Calculations on ordered Mg0.8Cd0.2Se (space group Cm) with PBE0 yield a calculated widest DOS gap near the Fermi level EF of 3.363 eV and a calculated energy gap between occupied and unoccupied states of 3.363 eV.